{"compound": "ordered Rb₀.₇₅K₀.₂₅Cl₂", "space_group": "P1", "method": "GGA-PBEsol", "mean distance from Rb to its 7 nearest neighbours [Å]": 3.290}
{"compound": "MnAgIn₂Te₄", "space_group": "I4̄2m", "system": "Ge_In, substitution level 1/8", "method": "GGA-PBEsol", "density of states within about 0.4 eV of the Fermi level [states/eV per atom]": 0.308, "spin polarisation near the Fermi level [%]": -54.57, "net spin moment of the cell [μB]": 17.21, "largest spin moment on one atom [μB]": 3.965}